Computed values

- tin platinum sulfide (Sn4PtS10) [P-3m1, no. 164], neutral tin vacancy (V_Sn) (site 2 of 2), 45-atom cell: HSE06+D3(BJ) calculated widest gap near the Fermi level 0.864 eV, calculated gap between filled and empty levels 0.864 eV
- HBiSe2O6, 2D sheet: DFT-HSE06 calculated widest gap near the Fermi level 5.200 eV, calculated gap between filled and empty levels 5.200 eV